Simulation summary

HSE06 gives P on Si's site next to a vacancy of Si in 3C-SiC (F-43m) (in its lowest form at each charge) (remark: the spin is unsure; not checked against measurements) a (−/0) charge transition level above the VBM of 1.92 eV, a pressure coefficient of the (0/-1) transition level relative to the valence band maximum of 0 meV/GPa and a pressure coefficient of E_C − ε(0/-1) of -3 meV/GPa.
DD-r2SCAN gives the H_i–Ti_Hf center in monoclinic HfO2 (net spin 0 μB at charge +1 and 1 μB at charge 0, in a metastable form at charge +1) a (0/+) charge transition level above the VBM of 3.60 eV and a (0/+) charge transition level below the CBM of 2.98 eV.
r2SCAN predicts that the Co_B defect in c-BN (net spin 1 μB at charge +1 and 2 μB at charge 0) (remark: this method missed its lab check) has a (0/+) charge transition level above the VBM of 0.93 eV and a (0/+) charge transition level below the CBM of 4.06 eV.
r2SCAN predicts that the N_O–Mg_Zr center in m-ZrO2 (in its lowest form at each charge) (remark: not checked against measurements) has a (+/2+) charge transition level above the VBM of 1.38 eV, a pressure coefficient of the (+2/+1) transition level relative to the valence band maximum of -8 meV/GPa and a pressure coefficient of E_C − ε(+2/+1) of 9 meV/GPa.
DD-r2SCAN gives the N_O defect in HfZrO4 (Pc, no. 7) (on the O site with 2 Hf + 2 Zr neighbours at a mean 2.19 Å, net spin 0 μB at charge +5 and 1 μB at charge +4, in a metastable form at charge +5) (remark: it has rearranged away from the named sites; one charge is never the lowest (negative U); an unsure charge correction; a lower structure may be missing; the host itself traps this carrier about as well) a (4+/5+) charge transition level above the VBM of 0.50 eV and a (4+/5+) charge transition level below the CBM of 5.83 eV.
HSEsol gives the Mg_Si–F_O center in alpha-quartz SiO2 (P3_221, no. 154) (in its lowest form at each charge) (remark: its two charges lie on unlike sites or axes; not checked against measurements) a (−/0) charge transition level above the VBM of 1.87 eV, a pressure coefficient of the (0/-1) transition level relative to the valence band maximum of 11 meV/GPa and a pressure coefficient of E_C − ε(0/-1) of 93 meV/GPa.
HSE06 gives the v_As–Ga_As center in GaAs (net spin 0 μB at charge +1 and 1 μB at charge 0, in a metastable form at charge 0) a (0/+) charge transition level above the VBM of 0.50 eV and a (0/+) charge transition level below the CBM of 0.85 eV.
r2SCAN+rVV10 with HSE06 band edges gives the Nb_Ge defect in Ge4SeS3 (P-1, no. 2) (an ordered alloy, on the 2i site with 3 S neighbours at a mean 2.44 Å) (remark: less sure for a partly filled d or f shell) a (0/+) charge transition level above the VBM of 0.46 eV, a (0/+) charge transition level below the CBM of 1.15 eV, a (−/0) charge transition level above the VBM of 1.20 eV and a (−/0) charge transition level below the CBM of 0.42 eV.
G0W0 from r2SCAN + r2SCAN relaxation energies gives the Ar_i defect in alpha-Ga2O3 (R-3c, no. 167) (remark: the carriers may be the host's own; a lower state may be missing; the guest may have taken a host atom's site; an unsure finite-size correction; the host's gap may be too narrow; the carriers probably lie mostly on the host's atoms; not converged with the cell's size; not checked against measurements) a (3+/4+) charge transition level above the VBM of 1.37 eV.
DD-r2SCAN gives the O_i–Hf_Al center in alpha-Al2O3 (in its lowest form at each charge) (remark: not checked against measurements) a (−/+) charge transition level above the VBM of 4.47 eV, a pressure coefficient of the (+1/-1) transition level relative to the valence band maximum of -2 meV/GPa and a pressure coefficient of E_C − ε(+1/-1) of 53 meV/GPa.